{"compound": "I4/mmm WSi2(001) on Fm-3m CaTe(100)", "method": "r²SCAN+rVV10", "remark": "this method failed a lab check: work of separation", "ideal work of separation [J/m2]": 1.01}
{"compound": "Pd₂Si/BAs(001)", "method": "r²SCAN", "interfacial energy γ [J/m2]": 0.82}
{"compound": "CuGaSe₂(103)/AgGaS₂(103), lattice match 2", "method": "r²SCAN+rVV10 with dielectric-dependent hybrid r²SCAN band edges", "remark": "not checked against measurements", "valence band offset of CuGaSe₂ with respect to AgGaS₂ [eV]": 1.04, "conduction band offset of CuGaSe₂ with respect to AgGaS₂ [eV]": -0.30}
{"compound": "BeW on amorphous ZrO2", "method": "r²SCAN", "remark": "a learned potential made the glass", "vacuum work function of the separated metal slab [eV]": 4.179, "work of separation with slabs frozen at the interface geometry [J/m2]": 3.149}
{"compound": "Bi₂Te₃(0001) on a rhombohedral InSe(0001) substrate", "method": "r²SCAN+rVV10", "ideal work of separation [J/m2]": 0.20, "shortest distance across the interface [angstrom]": 3.59, "interface dipole potential [eV]": -0.01}
{"compound": "TiSi/AlGaN₂(0001)", "method": "r²SCAN", "interfacial energy γ [J/m2]": 1.51}
{"compound": "Al₀.₁₂₅In₀.₈₇₅As/Ga₀.₃₇₅In₀.₆₂₅As heterostructure grown on In₀.₉₃₇₅Ga₀.₀₆₂₅As(001)", "method": "HSE06 + spin-orbit coupling", "conduction band offset of Ga0.375In0.625As with respect to Al0.125In0.875As [eV]": -0.119, "valence band offset of Al0.125In0.875As with respect to Ga0.375In0.625As [eV]": -0.131, "calculated E_g(Al0.125In0.875As) [eV]": 0.530, "calculated E_g(Ga0.375In0.625As) [eV]": 0.279}
{"compound": "ZnSiAs₂(110)/MgAs₄(100)", "method": "r²SCAN+rVV10 with HSE06 band edges", "valence band offset of ZnSiAs₂ with respect to MgAs₄ [eV]": -0.29, "conduction band offset of ZnSiAs₂ with respect to MgAs₄ [eV]": 0.00}